Calculated properties

low-density amorphous InGaZnO4 (5.24 g/cm³), In atom (bonded to 6 O; 3.58 Å from the defect) at an O vacancy holding one H (charge +1; as H on metal; the missing O was bonded to 2 In and 1 Ga; nearest metals In at 2.0 Å, Ga at 2.0 Å, In at 2.1 Å, Ga at 3.0 Å and In at 3.5 Å) by LAK on r2SCAN geometries (remark: such values missed their lab check, which had only other elements; a learned potential made the glass) → indium-115 quadrupolar coupling C_Q 265 MHz
gaseous SiMe2(NEt2), name: (diethylamido)dimethylsilicon by ωB97M-V//ωB97X-D3(BJ) → energy change of the cation on relaxation from the neutral geometry -1.07 eV, E(anion, optimized) − E(anion, neutral geometry) -0.68 eV
ruthenium aluminide in Pm-3m, No. 221, under a constant hydrostatic pressure of 8 GPa, in shear on (110) along [001], other stresses relaxed, stress and strain counted from the hydrostatic state by DFT (r2SCAN) (remark: run without spin, though a magnetic state lies lower at the highest stress; past the first instability in r2SCAN) → interatomic distance of the most elongated Ru-Al neighbor pair at 21% applied shear strain 2.895 Å, interatomic distance of the most elongated Ru-Al neighbor pair at 24.5% applied shear strain 2.962 Å, interatomic distance of the most elongated Ru-Al neighbor pair at 28% applied shear strain 3.029 Å, interatomic distance of the most elongated Ru-Al neighbor pair at 31.5% applied shear strain 3.095 Å
clean NiAl(110), reaction aniline → NHPh* + H* (by N-H scission), 0.92 nm² cell by r2SCAN+rVV10 → N–H separation at the saddle point for the bond that breaks 1.52 Å, lower bound on the magnitude of the imaginary vibrational frequency at the transition state 840 cm⁻¹, zero-point correction to the activation energy measured from the separated reactants -0.18 eV
LiCu2Ge in Fm-3m, No. 225, r2SCAN structure by LAK + Boltzmann transport with a constant relaxation time (remark: the same calculation in r2SCAN missed its lab check on Hall coefficients for a constant mean free path) → initial slope dρ_H/dB of the ordinary Hall resistivity at 295 K (negative if electron-like) 1.33 ×10⁻¹⁰ m³/C
HO2⁻-mediated Si–H bond oxidation of the Si model cluster SiH(SiH3)2–H in water, 3 further explicit waters, etchant at 1 mol/L, multistep oxidation by PBE0-D3(BJ)/SMD//B3LYP-D4 (remark: this method missed its lab check) → ΔG(separated reactants → reactant complex) at 25 °C 29.9 kJ/mol, free energy of the Si–O bond-forming transition state TS1 relative to the isolated reactants at 25 °C 34.8 kJ/mol, free energy of the adduct intermediate relative to the isolated reactants at 25 °C 25.2 kJ/mol, relative Gibbs energy of TS2 at 25 °C (forming H-O, breaking Si-H and O-O, transferring H, separated reactants = 0) 69.2 kJ/mol, Gibbs free energy of the product complex relative to the separated reactants at 25 °C -409.0 kJ/mol
Ce-doped HfO2 in the polar Pca2₁ phase, 12.5% of cation sites, with the dopants aggregated on neighbouring sites, stress-free, Hf28Ce4O64 cell, single domain, axis 1 the long one and 3 along the polarization as counted from fluorite by r2SCAN+rVV10 (remark: not checked against measurements) → piezoelectric coefficient d33 -2.6 pm/V, piezoelectric coefficient d31 -2.4 pm/V, piezoelectric coefficient d32 -1.8 pm/V, piezoelectric coefficient d15 -1.9 pm/V, piezoelectric coefficient d24 6.8 pm/V, piezoelectric strain coefficient d33,f of a laterally clamped film, along c -4.02 pm/V
all-amorphous Al2O3-on-InGa3Zn2O8 stack, O vacancy with added 2 H (charge +4; 1.1 Å into the amorphous Al2O3 from the interface; nearest its centre are O at 1.2 Å, Al at 1.5 Å and H at 1.8 Å) in a stack by PBEsol on HSE06 geometries (remark: atoms' shifts narrowly missed their lab check; one small model of the interface; includes a wider rearrangement of the stack; atoms move off their sites; the passivant doesn't stay bonded at the defect) → defect-induced ΔE_B(O 1s) (initial state, one atom 4.8 Å from the defect center, higher of 2 distinct values there) 1.21 eV, defect-induced initial-state Al 2p CLS of a single atom at 4.8 Å from the centre of the defect 1.27 eV
bare Ru(0001) surface versus a methylated amorphous SiO2 surface used to model SiOCH, with 2.8 Si-CH3 and 1.4 OH per nm², initial uptake of bis(cyclopentadienyl)ruthenium with no inhibitor, precursor at 10 Pa by transition-state theory on rev-vdW-DF2//r2SCAN+rVV10 (no better than guessing on published processes) (remark: this method missed its lab check on sticking probabilities; first steps on ideal surfaces, not a film's selectivity; one patch of a glass that a learned potential made; the slab may have a lower form; this approach missed its lab check on selectivity; uptake on Ru(0001) may be too high; uptake on SiOCH may be too low) → log10 of the uptake selectivity for Ru(0001) over SiOCH (ratio of rates) at 150 °C 22.7, log10 of the uptake selectivity for Ru(0001) over SiOCH (ratio of rates) at 250 °C 18.3, log10 of the uptake selectivity for Ru(0001) over SiOCH (ratio of rates) at 350 °C 15.5
SiOCH, modeled as methylated amorphous SiO2 with 2.8 Si-CH3 and 1.4 OH per nm², reaction O-H* + Zr(NMe2)4 → O-Zr(NMe2)3* + HNMe2 (Zr(NMe2)4 = tetrakis(dimethylamido)zirconium), 1.45 nm² cell by ωB97M-V//r2SCAN+rVV10 (remark: not checked against measurements; one patch of a glass that a learned potential made; the slab may have a lower form) → energy of the adsorbed products relative to the separated reactants -2.51 eV, reaction energy to the fully separated products, referenced to the separated reactants -1.71 eV, product desorption energy 0.80 eV
substitutional F on the O site in amorphous In-Zn-O (In:Zn = 1:1), at an O site originally bonded to In at 2.08 Å, In at 2.12 Å, In at 2.15 Å, Fermi level at the conduction band minimum, against ½F2 and ½O2 by hybrid DFT (HSE06) (remark: a learned potential made the glass; not checked against measurements; one site in one model; may include the glass's own relaxation; in a larger cell the conduction band may take its electrons) → E_f (q = -1) -0.24 eV
gaseous GaHCl2, name: dichlorohydridogallium by PBE0-D3(BJ)//ωB97X-D3(BJ) (remark: not checked against measurements) → adiabatic IP 10.75 eV, vertical EA 0.21 eV, adiabatic electron affinity 1.31 eV, negative-ion vertical detachment energy 2.49 eV